W3Rh5 (space group Cmmm) | r2SCAN | average Bader volume of W: 13.7 Å3 | average Bader volume of Rh: 14.8 Å3
monoclinic Cl6SbTl (space group C2/c) | r²SCAN+rVV10 shifted to the HSE06 gap | optical absorption edge at 1 μm⁻¹ (direct transitions only): 3.51 eV | computed blueshift of the absorption onset from the bandgap: 0.10 eV | optical absorption edge at 10 μm⁻¹ (direct transitions only): 3.73 eV | α_dir(589 nm): 0.00 per μm | ideal solar cell efficiency for a 0.5 μm thick absorber with direct absorption only: 1.2 %